LDA run on CuO (P4/nmm) finished: DOS within ~0.4 eV of EF = 0.513 states/eV per atom
r2SCAN run on Al3Co3Si4 (Im-3m), Sn_Al, 1-in-12 replacement finished: DOS within ~0.4 eV of EF = 0.279 states/eV per atom
r2SCAN run on Ga3Zn4AgSr2 (C222), Pb_Ga (5-fold site), 1-in-9 replacement finished: DOS within ~0.4 eV of EF = 0.389 states/eV per atom
BEEF-vdW run on Pd6MoMg (P4/mmm), Cu_Pd (next to 4 Mo and 8 Pd), 1-in-24 replacement finished: DOS within ~0.4 eV of EF = 0.617 states/eV per atom, total spin moment ms of the cell = 0.003 Bohr magnetons, maximum local spin moment = 0.000 Bohr magnetons
WC run on La2Ni2Au (Cmmm) finished: DOS within ~0.4 eV of EF = 0.795 states/eV per atom
HSE06+D3(BJ) run on 1T-NbS2 finished: DOS within ~0.4 eV of EF = 0.399 states/eV per atom
r2SCAN+D3(BJ) run on Sn4S3SeTe4 (P3m1), neutral Se-on-S antisite (site 3 of 3), 36-atom cell finished: DOS within ~0.4 eV of EF = 0.248 states/eV per atom
PBEsol run on ordered Pd5Zn0.25Cd0.75 (I4/mmm) finished: DOS within ~0.4 eV of EF = 1.215 states/eV per atom, formation energy referenced to the P4/mmm phases of Pd5Zn and Pd5Cd = 9.806 meV atom⁻¹
MS-PBEl run on Sc6S5 (C2/m), neutral S_i, supercell of 33 atoms finished: DOS within ~0.4 eV of EF = 0.501 states/eV per atom
LDA (VWN) run on Fe3Mn2Ge3 (R-3m) finished: DOS within ~0.4 eV of EF = 0.809 states/eV per atom, spin polarization near the Fermi level = 26.65 %, maximum local spin moment = 2.343 Bohr magnetons
HSE06 run on Mo2Nb2TaSi10 (Fmmm) finished: DOS within ~0.4 eV of EF = 0.233 states/eV per atom
HSE06 run on Ir5Ru7 (P3m1), Ni_Ru (site 3 of 7), x_Ni = 14.3% finished: DOS within ~0.4 eV of EF = 0.701 states/eV per atom
LDA run on Ni6Ca2GeC (R-3m), Co_Ni, 1-in-24 replacement finished: DOS within ~0.4 eV of EF = 0.548 states/eV per atom
HSE06 run on Al4PtRu3 (Pmmm) finished: DOS within ~0.4 eV of EF = 0.284 states/eV per atom
r2SCAN run on GaTi3N2 (P6_3/mmc) finished: DOS within ~0.4 eV of EF = 0.470 states/eV per atom
TM run on Sc8C3O (R-3m), Ta substituting for Sc (next to 3 C), 1 in 16 finished: DOS within ~0.4 eV of EF = 0.636 states/eV per atom
SOGGA11 run on WVNb (Imma) finished: DOS within ~0.4 eV of EF = 0.605 states/eV per atom
r2SCAN+SOC run on Sn2AgPdLa (P4/nmm), neutral V_Pd, supercell of 30 atoms finished: DOS within ~0.4 eV of EF = 0.426 states/eV per atom
r2SCAN+D3(BJ)+SOC run on Cu2AgSrSb2 (P-3m1) finished: DOS within ~0.4 eV of EF = 0.390 states/eV per atom
r2SCAN run on Ru2CoNi2Al5 (P4mm) finished: DOS within ~0.4 eV of EF = 0.398 states/eV per atom
r2SCAN run on ZnNi4Y2As3 (P-4m2), neutral Ni_i, supercell of 30 atoms finished: DOS within ~0.4 eV of EF = 0.497 states/eV per atom
r2SCAN run on B2 CoTi (Pm-3m), Lu_Ti, 1-in-16 replacement finished: DOS within ~0.4 eV of EF = 0.595 states/eV per atom, spin polarization near the Fermi level = 60.45 %, maximum local spin moment = 1.414 Bohr magnetons
HSE06 run on Zn5Au2Ir (C2/m), neutral V_Au, supercell of 32 atoms finished: DOS within ~0.4 eV of EF = 0.239 states/eV per atom
r2SCAN run on NiNbB (P-62m), Hf_Nb, 1-in-9 replacement (remark: doubtful: the average over energy may be far from the value at the Fermi level itself, and can even change the other way) finished: DOS within ~0.4 eV of EF = 0.583 states/eV per atom
HSE06 run on AlWTa2 (P4/mmm), neutral Ta_Al, supercell of 32 atoms finished: DOS within ~0.4 eV of EF = 0.434 states/eV per atom
PBEsol run on Co2MnSi (P4/mmm), neutral V_Co, supercell of 32 atoms finished: DOS within ~0.4 eV of EF = 0.450 states/eV per atom, total spin moment ms of the cell = 37.03 Bohr magnetons, maximum local spin moment = 2.952 Bohr magnetons
PBEsol run on Nb4W3 (C2/m) finished: DOS within ~0.4 eV of EF = 0.784 states/eV per atom
PBEsol run on SrCoZnP (P4/nmm), neutral P vacancy, 32-atom cell finished: DOS within ~0.4 eV of EF = 0.600 states/eV per atom, maximum local spin moment = 0.000 Bohr magnetons
r2SCAN+D3(BJ) run on Sn3AuSr3 (P-1), neutral He_i, supercell of 28 atoms finished: DOS within ~0.4 eV of EF = 0.272 states/eV per atom
HSE06 run on zeta-Fe2N-type W2C, P_C, x_P = 12.5% finished: DOS within ~0.4 eV of EF = 0.402 states/eV per atom
PBEsol run on GaZn3Ni4 (Pmma), neutral V_Ni (site 2 of 2), supercell of 32 atoms finished: DOS within ~0.4 eV of EF = 0.438 states/eV per atom
r2SCAN run on Ru3Sr2O8 (C2/m), neutral V_Sr, supercell of 26 atoms (remark: doubtful) finished: DOS within ~0.4 eV of EF = 0.346 states/eV per atom, spin polarization near the Fermi level = -23.72 %, total spin moment ms of the cell = 8.415 Bohr magnetons, maximum local spin moment = 1.435 Bohr magnetons